First-principles data

- CHCHCO* dissociation to CHCHC* + O* at the (100) surface of iridium: harmonic transition-state theory on r2SCAN+rVV10//rev-vdW-DF2 (remark: the same calculation in rev-vdW-DF2 missed its lab check on barriers) log10 of the forward rate constant in s⁻¹ at 200 °C 2.5, log10 of the forward rate constant in s⁻¹ at 300 °C 4.2, log10 of the forward rate constant in s⁻¹ at 400 °C 5.3, log10 of the reverse rate constant in s⁻¹ at 300 °C, per site at unit coverages 5.2
- nonpolar o-phase (Pbcn) Hf0.5Zr0.5O2 (010) film with 6 layers of metal ions and vacuum on both sides, 1 H2O adsorbed on each side of the slab per 26 Å² cell, Hf and Zr on alternating planes, indexed to a 4.9 × 5.7 × 5.2 Å bulk cell: r2SCAN+rVV10 (remark: not checked against measurements; it may have no barrier to the lower form; sensitive to the arrangement of H; only metastable; the k-mesh can miss a band edge) higher-vacuum-level-side electron affinity 2.53 eV, lower-vacuum-level-side electron affinity 2.00 eV
- Cl-passivated Ge(110), reaction AsH3(g) + Cl* → AsH2* + HCl(g) (exchange with a surface group; the two bonds swap partners) at a surface Ge atom, lateral cell area of 1.36 nm²: ωB97M-V//r2SCAN+rVV10 with a CCSD(T) cluster correction (remark: not checked against measurements; includes the strain of a crowded layer) activation barrier from the adsorbed state 2.26 eV, apparent activation energy (TS relative to the separated reactants) 2.04 eV, reverse activation energy from the adsorbed products 2.51 eV, maximum uphill energy along the full pathway through desorption, from any state to any later one 2.26 eV
- W(C6H6)2(g) + 3 NH3(g) → W(s) + 9/2 C2H4(g) + 3 HCN(g): optB88-vdW//rev-vdW-DF2 (remark: this method missed its lab check, putting depositions too far uphill) reaction energy (electronic) 4.55 eV, ΔrG at 200 °C, pi = 1 bar for every gas 0.96 eV, ΔrG at 300 °C, pi = 1 bar for every gas 0.30 eV, ΔrG at 400 °C, pi = 1 bar for every gas -0.36 eV